First-principles data

gaseous PtO, name: platinum monoxide by binary-encounter-Bethe (BEB) theory on Hartree-Fock orbitals with an ωB97M-V threshold (remark: not checked against measurements) → total ionisation cross section σ_ion for 10 eV electrons 0.0275 Å², total ionisation cross section σ_ion for 12 eV electrons 0.297 Å², total ionisation cross section σ_ion for 15 eV electrons 1.22 Å²
baddeleyite-type hafnium dioxide, Lu–Y complex (LuHf–YHf), charge 0, atom: Lu with 7 O at 2.13 to 2.32 Å, part of the defect by r²SCAN → ground-state Bader charge of Lu 2.18 e
AuAl2 (space group Fm-3m), Si migration by the vacancy mechanism, on Al's site, paired with a vacancy of Al by r²SCAN (remark: this method missed its lab check) → Q at fixed vacancy concentration 1.14 eV
MoS2 monolayer, etch step O3(g) → O (on 1 S) + O2 (near the surface, with no covalent bond to it) (O3 breaking its O-O bond), cell area 1.40 nm² by rev-vdW-DF2//r2SCAN+rVV10 (remark: not checked against measurements) → adsorption energy before reaction (negative if bound) -0.25 eV